Q: What does r²SCAN give for tetragonal SiS2 (I-42d)?
A: The ΔHf is -0.77 eV atom⁻¹.
In the lab, SiS2 (Ibam) shows a formation enthalpy of -250.6 kJ/mol, or -0.8658 eV/atom (298 K).

Q: What does PBEsol give for the (010) surface plane of Al2GaP2As (Imm2) (11.8 Å slab)?
A: The computed minimum vertical band gap is 1.593 eV.

Task: estimate the r²SCAN result for a neutral N monovacancy (V_N) (next to 1 Al and 3 B) in AlBN2 (R3m) (supercell of 28 atoms).
Answer: mean outward displacement of first-shell atoms from the defect site 0.113 Å and maximum displacement of a host atom from its unrelaxed position 0.381 Å

Task: estimate the RPBE result for a neutral Tl monovacancy (V_Tl) in GaTlZnO4 (R3m) (supercell of 28 atoms).
Answer: total spin magnetic moment of the cell 3 Bohr magnetons and maximum spin magnetic moment on a single atom 0.688 Bohr magnetons